[RPBE on r²SCAN geometries] amorphous Cu₅₀Zr₅₀ with one Cu atom replaced by Ru, averaged over the different sites (remark: the same calculation in r2SCAN missed its lab check; a learned potential made the glass; some hops end in hardly any well; only 1 site gave a value; sites were chosen for an easy hop of the host's atom): vacancy-hop activation energy relative to Cu self-diffusion (migration barrier difference minus binding energy) = -0.04 eV
[RPBE on r²SCAN geometries] Au on Cu's site in amorphous Cu50Ta50, mean over sites (remark: the same calculation in r2SCAN missed its lab check; a learned potential made the glass; only 2 sites gave a value; sites were chosen for an easy hop of the host's atom): vacancy-hop activation energy relative to Cu self-diffusion (migration barrier difference minus binding energy) = -0.27 eV